First-principles data

cochromite (CoCr2O4)
functional: GGA-PBEsol
remark: not the ground state
total magnetic moment per atom: 1.26 μB per atom
lab value: saturation moment per atom 0.0257 μB (spinel)

Co-Ni-Cu compound Co4Ni3Cu (P2/m), in the Co4Ni3Ag lattice
functional: GGA-PBEsol
total magnetic moment per atom: 1.08 μB per atom

Cr2VWN4 (P3m1)
functional: r²SCAN
mass density: 7.770 g/cm^3
average nearest-neighbor distance: 1.878 angstrom
unit-cell parameter a: 3.158 angstrom
cell parameter along the c axis: 9.771 angstrom
average distance from the V site to its 4 nearest neighbors: 1.893 angstrom

Cu2InGaO4 (P-6m2)
functional: r2SCAN+D3(BJ)-ATM
total (electronic + ionic) dielectric constant: 9.4

C22H14N2O2S (C2/c), +1.6% biaxial strain in the (100) plane, other dimensions held
functional: rVV10
strain-induced change in total energy: 0.432 meV per atom
mean in-plane stress σ∥ (positive = tensile): 0.354 GPa

orthorhombic BeSiN2 (Pna21)
functional: r²SCAN
calculated min. direct gap: 5.971 eV

Au2AsSe (R-3m)
functional: MS-B86bl
remark: doubtful: it includes the strain energy of another functional's geometry
formation enthalpy: 0.09 eV per atom

tungsten germanide (W7Ge) (I4/mmm)
functional: PET-OMat-S (machine-learned potential)
formation enthalpy: 0.17 eV per atom